r²SCAN with HSE06 band edges predicts that a Si dopant on a Ga site in gallium arsenide (in the growth that favours it most, with chemical potentials relative to the elements of -0.16 eV for Si and -0.82 eV for Ga) (remark: not checked against measurements) has a formation energy E_f of the defect with charge +1 for a Fermi level at the top of the valence band of -0.33 eV, a formation energy E_f of the defect with charge -1 for a Fermi level at the top of the valence band of 3.07 eV and a defect formation energy at mid-gap of 0.35 eV.
r²SCAN with HSE06 band edges predicts that F in an interstitial position in YAl3N4 in Cm (an ordered alloy, in the growth that favours it most, with chemical potentials relative to the elements of -5.03 eV for F) (remark: a lower state may be missing; the host itself is unstable; the chemical potentials are unsure; not checked against measurements) has a formation energy E_f of the defect with charge 0 for a Fermi level at the top of the valence band of 3.02 eV, a formation energy E_f of the defect with charge -1 for a Fermi level at the top of the valence band of 4.40 eV and a defect formation energy at mid-gap of 2.54 eV.
r²SCAN with HSE06 band edges predicts that Li in an interstitial position in low quartz (silica) (in the growth that favours it most, with chemical potentials relative to the elements of -1.43 eV for Li) (remark: a lower state may be missing; not checked against measurements) has a formation energy E_f of the defect with charge +1 for a Fermi level at the top of the valence band of -4.33 eV and a defect formation energy at mid-gap of -0.43 eV.
r²SCAN with HSE06 band edges predicts that a Na dopant on a Ti site in tetragonal barium titanate in P4mm (in the growth that favours it most, with chemical potentials relative to the elements of -1.91 eV for Na and -8.88 eV for Ti) (remark: the perfect host is probably unstable at 0 K; not checked against measurements) has a formation energy E_f of the defect with charge -3 for a Fermi level at the top of the valence band of 5.05 eV and a defect formation energy at mid-gap of 0.09 eV.
r²SCAN with HSE06 band edges predicts that Sc on Zn's site in ZnInGaO4 in R3m (in the growth that favours it most, with chemical potentials relative to the elements of -5.05 eV for Sc and -0.21 eV for Zn) (remark: not checked against measurements) has a formation energy E_f of the defect with charge +1 for a Fermi level at the top of the valence band of -2.64 eV and a defect formation energy at mid-gap of -1.13 eV.
r²SCAN with HSE06 band edges predicts that C in an interstitial position in HZO in P21 (an ordered alloy, in the growth that favours it most, with chemical potentials relative to the elements of 0 eV for C) (remark: a lower state may be missing; an unsure finite-size correction; not checked against measurements) has a formation energy E_f of the defect with charge +4 for a Fermi level at the top of the valence band of -5.48 eV.
r²SCAN with HSE06 band edges predicts that a Ga dopant on a Sr site in cubic strontium titanate (in the growth that favours it most, with chemical potentials relative to the elements of -0.17 eV for Ga and -3.89 eV for Sr) (remark: not checked against measurements) has a formation energy E_f of the defect with charge +1 for a Fermi level at the top of the valence band of -1.11 eV, a formation energy E_f of the defect with charge 0 for a Fermi level at the top of the valence band of 2.03 eV, a formation energy E_f of the defect with charge -1 for a Fermi level at the top of the valence band of 4.63 eV and a defect formation energy at mid-gap of 0.55 eV.
r²SCAN with HSE06 band edges + a hydrogenic model with r²SCAN's band mass predicts that Mg in an interstitial position in silicon (in the growth that favours it most, with chemical potentials relative to the elements of -0.31 eV for Mg) (remark: a lower state may be missing; not checked against measurements) has a formation energy E_f of the defect with charge +1 for a Fermi level at the top of the valence band of 2.09 eV and a formation energy E_f of the defect with charge 0 for a Fermi level at the top of the valence band of 3.20 eV.
r²SCAN with HSE06 band edges gives As in an interstitial position in B-niobium pentoxide in C2/c (in the growth that favours it most, with chemical potentials relative to the elements of 0 eV for As) (remark: a lower state may be missing; not checked against measurements) a formation energy E_f of the defect with charge +3 for a Fermi level at the top of the valence band of -6.01 eV, a formation energy E_f of the defect with charge +1 for a Fermi level at the top of the valence band of 1.21 eV, a formation energy E_f of the defect with charge 0 for a Fermi level at the top of the valence band of 4.86 eV and a formation energy E_f of the defect with charge -1 for a Fermi level at the top of the valence band of 8.05 eV.
hybrid DFT (HSE06) predicts that a Ni dopant on a C site in 4H-silicon carbide (on the 2a site with 4 Si neighbours at a mean 1.89 Å, with the pure elements as reservoirs) (remark: a hybrid suits this metal reservoir poorly; not checked against measurements) has a formation energy E_f of the defect with charge -2 for a Fermi level at the top of the valence band of 10.97 eV.
r²SCAN with HSE06 band edges gives Al in an interstitial position in cubic indium oxide (in the growth that favours it most, with chemical potentials relative to the elements of -3.66 eV for Al) (remark: a lower state may be missing; an unsure finite-size correction; not checked against measurements) a formation energy E_f of the defect with charge +3 for a Fermi level at the top of the valence band of -4.94 eV and a defect formation energy at mid-gap of -1.03 eV.
r²SCAN with HSE06 band edges gives Pt in an interstitial position in rutile tin dioxide in P42/mnm (in the growth that favours it most, with chemical potentials relative to the elements of 0 eV for Pt) (remark: a lower state may be missing; an unsure finite-size correction; not checked against measurements) a formation energy E_f of the defect with charge +4 for a Fermi level at the top of the valence band of -2.73 eV and a formation energy E_f of the defect with charge +3 for a Fermi level at the top of the valence band of -1.22 eV.
r²SCAN with HSE06 band edges predicts that a Mo dopant on a Mg site in magnesium aluminate spinel in Fd-3m (in the growth that favours it most, with chemical potentials relative to the elements of 0 eV for Mo and -3.05 eV for Mg) (remark: not checked against measurements) has a formation energy E_f of the defect with charge +2 for a Fermi level at the top of the valence band of -4.86 eV, a formation energy E_f of the defect with charge +1 for a Fermi level at the top of the valence band of -0.68 eV, a formation energy E_f of the defect with charge 0 for a Fermi level at the top of the valence band of 4.34 eV, a formation energy E_f of the defect with charge -1 for a Fermi level at the top of the valence band of 10.54 eV, a formation energy E_f of the defect with charge -2 for a Fermi level at the top of the valence band of 17.60 eV and a formation energy E_f of the defect with charge -3 for a Fermi level at the top of the valence band of 25.61 eV.
r²SCAN with HSE06 band edges predicts that Ta in an interstitial position in β-molybdenum disilicide (in the growth that favours it most, with chemical potentials relative to the elements of -0.81 eV for Ta) (remark: an unsure finite-size correction; a lower state may be missing; not checked against measurements) has a formation energy E_f of the defect with charge +3 for a Fermi level at the top of the valence band of 9.40 eV, a formation energy E_f of the defect with charge +2 for a Fermi level at the top of the valence band of 9.35 eV and a formation energy E_f of the defect with charge 0 for a Fermi level at the top of the valence band of 9.34 eV.
r²SCAN with HSE06 band edges predicts that W on Al's site in zinc-blende AlP in F-43m (in the growth that favours it most, with chemical potentials relative to the elements of -0.43 eV for W and -1.08 eV for Al) (remark: the defect may not keep this charge in a larger cell; an unsure finite-size correction; not checked against measurements) has a formation energy E_f of the defect with charge +3 for a Fermi level at the top of the valence band of 1.56 eV.
r²SCAN with HSE06 band edges gives Na in an interstitial position in beta-silicon nitride (in the growth that favours it most, with chemical potentials relative to the elements of -0.57 eV for Na) (remark: a lower state may be missing; not checked against measurements) a formation energy E_f of the defect with charge +1 for a Fermi level at the top of the valence band of -2.10 eV and a defect formation energy at mid-gap of 0.78 eV.